Simulation summary

orthorhombic Y2Co4SiGeAs2 (Amm2) was studied in optB86b-vdW (remark: doubtful: it includes the strain energy of another functional's geometry), where its mixing energy relative to YCo2SiAs and YCo2GeAs in the I4mm structure equals -0.057 meV per atom.